First-principles data

## Rb3(OH)3·2H2O in P1
r²SCAN+rVV10 results
average volume per atom: 12.0 Å³ per atom